Compound  Case  Theory  Remark  Result
amorphous InGaZnO4 of low density (4.75 g/cm³)  O atom (neighbours Ga at 1.82 Å (which has 3 O), Ga at 1.84 Å (4 O), In at 2.27 Å (5 O); 3.22 Å from the defect) at an O vacancy (charge +1; the missing O was bonded to 1 In, 2 Ga and 1 Zn; nearest metals Ga at 1.9 Å, Ga at 2.1 Å, In at 2.3 Å, Zn at 2.5 Å and Ga at 2.9 Å)  LAK on r2SCAN geometries  not checked against measurements; a learned potential made the glass; this form is never the stable one in HSE06  ¹⁷O isotropic hyperfine coupling constant -64.4 MHz; ¹⁷O hyperfine principal value (smallest in magnitude) -52.9 MHz; intermediate-magnitude ¹⁷O A-tensor principal component -53.5 MHz; largest-magnitude principal value of the ¹⁷O hyperfine tensor -86.7 MHz
α-cristobalite SiO2(101) with 4.9 single silanols per nm²  reaction O-H* + SiMe3Cl + NH3 → O-SiMe3* + NH3·HCl (first ligand exchange), 1.63 nm² cell  r2SCAN+rVV10  -  zero-point correction to the co-adsorption energy of both molecules before reaction 0.11 eV